Formula & System & Functional & Remark & d(Co–H) [Å] & Shortest Co-C bond distance [Å] & Distance from Co to its farthest bonded C neighbor [Å] & Closest Co–Si contact distance to the surface [Å] & Maximum bond length r_max(Co–Si_surf) [Å] & Δz above the uppermost heavy atom of the adsorbate-free surface [Å] \\
\hline
Si(100)-(2×1), with one H on each dimer atom & Co atom (in C2HCoO2; bonded to H and 2 C, and to 3 Si of the surface) of the adsorbed product of the step Si-H* + CoCp(CO)2 → Si-Co(CO)2* + CpH, coverage 0.85 per nm² & r2SCAN+rVV10 & the product may have lower forms & 1.61 & 1.74 & 1.76 & 2.25 & 2.38 & 1.1 \\